According to r2SCAN meta-GGA, interstitial Co in amorphous La$_{2}$O$_{3}$ (charge +3, mean over cells' lowest sites) (remark: this method missed its lab check; a learned potential made the glass; charge or spin leaves the guest in some cells; an electronic state is unsure) has a nearest-neighbour distance from Co of 1.77 angstrom.